Simulation summary

Compound  Space group  System  Method  Remark  Result  expt.
Y2Pt8P  Cm  neutral Pt vacancy (site 2 of 5), 33-atom cell, from the pure elements  HSE06  doubtful: it includes the strain energy of another functional's geometry  formation energy 2.1 eV  -
Y3Zn2Ga  -  (110) film, about 8 Å thick, with In for the outermost Ga  HSEsol  -  density of states within about 0.2 eV of the Fermi level 0.603 states/eV per atom  -
Ge₂MgO₆Sn  R3, rhombohedral  2D slab, 3-layer-thick film  HISS  -  calculated smallest direct gap 4.497 eV  -
InAl2BP4  R3m  Si substituting for Al (site 1 of 2), 1 in 8  r2SCAN+rVV10  -  substitution energy 1.7 eV  -
Ag₆Au₈Pt  R3̄, rhombohedral  -  PET-OMAD-S (machine-learned potential)  -  formation energy 0.0 eV/atom  -
Pd₂Zr  I4/mmm, tetragonal  neutral Pd antisite on the Zr site (Pd_Zr), Pd-rich case, periodic cell with 27 atoms  HSE06  doubtful: it includes the strain energy of another functional's geometry  formation energy -1.3 eV  -
Ti6PdSn  Pm-3  Zr substituting for Ti, 1 in 24  PBEsol  -  substitution energy 0.1 eV  -
Cu2ZnSiSe4  Pmn21  -  GW (G0W0 from r2SCAN)  -  calculated widest gap near the Fermi level 1.200 eV; calculated gap between filled and empty levels 1.200 eV  band gap 2.2 eV (orthorhombic, wurtzite-derived)
Ag₃AsS₄  Pmn2₁, orthorhombic  As-site Zn (Zn_As), 1 of 4 replaced  HSE06  doubtful: it includes the strain energy of another functional's geometry  substitution energy 2.3 eV  -
Nb5W2  I4/mmm  (100) surface, 6.4 Å film  r2SCAN+SOC  -  work function 3.8 eV  -
SiTi₂(101̄0) slab  P6₃/mmc, hexagonal  11.4 Å thick film  HSEsol  -  work function 4.2 eV  -
GeNaP(112̄0) slab  P6₃mc, hexagonal  3.6 Å thick film  HISS  doubtful: it includes the strain energy of another functional's geometry  surface energy 0.5 J/m2  -
PdSi₂Y₃Zn₃(101̄0) slab  P6̄2m, hexagonal  17.6 Å thick film  PBEsol  -  work function 3.1 eV  -
Y4InSe3  I4/mmm  (100) surface, 11.6 Å film  HSE06  -  work function 3.2 eV  -
Co₅FeMn₆  Immm, orthorhombic  -  PBEsol  -  magnetic moment 1.9 μB/atom  -
Co3Ni  Pmmn  -  MACE-MPA-0 (machine-learned potential)  -  bulk modulus 213 GPa  -
AlCoPtTi  I4̄m2, tetragonal  Ti-site Nb (Nb_Ti), 1 of 8 replaced  PBEsol  -  substitution energy 1.2 eV  -
CdHg₂STe₂  Cmc2₁, orthorhombic  -  r2SCAN  -  calculated smallest direct gap 0.193 eV  -
Cu₂MnPt  I4̄m2, tetragonal  Cu-site Au (Au_Cu) (site 1 of 2), 1 of 16 replaced  r2SCAN  -  density of states within about 0.4 eV of the Fermi level 0.273 states/eV per atom; spin polarisation near the Fermi level 4.31 %; net spin moment of the cell 0.200 μB; largest spin moment on one atom 4.071 μB  -
La2Ag3CuAl4  P-4m2  -  r2SCAN  -  formation energy -0.4 eV/atom  -
In₃Mg₂S₈Ti  R3̄m, rhombohedral  -  WC  -  density of states within about 0.4 eV of the Fermi level 0.263 states/eV per atom; spin polarisation near the Fermi level 73.39 %; largest spin moment on one atom 0.729 μB  -
ordered Hf₀.₅Ti₁.₅AlC  P3m1, trigonal  neutral Ti vacancy (V_Ti) (site 1 of 3), simulation box of 32 atoms  r2SCAN  -  density of states within about 0.4 eV of the Fermi level 0.509 states/eV per atom  -
Cu2HgSnS2Te2  C2  -  PBEsol  doubtful: the average over energy may be far from the value at the Fermi level itself, and can even change the other way  density of states within about 0.4 eV of the Fermi level 0.142 states/eV per atom  -
La₃O₃Sb  C2/m, monoclinic  -  HSE06  -  calculated widest gap near the Fermi level 1.318 eV; calculated gap between filled and empty levels 1.318 eV  -